r2SCAN+rVV10 run on La2O2(SO4) (C2/c) finished: mass density = 5.51 g/cm^3, decomposition energy ΔE_d (compound minus competing phases) = -134 meV/atom, cohesive energy E_c = 6.20 eV/atom [experiment: density 5.56 g/cm³ (directly measured, not X-ray density)]
r2SCAN run on Th₂SbN₂ (I4/mmm, no. 139) finished: mass density = 8.94 g/cm^3, decomposition energy ΔE_d (compound minus competing phases) = -28 meV/atom, cohesive energy E_c = 6.55 eV/atom, N(E_F) = 0.18 per eV per atom [experiment: density 9.17 g/cm³ ((Na0.25Bi0.75)2O2Cl type, X-ray density)]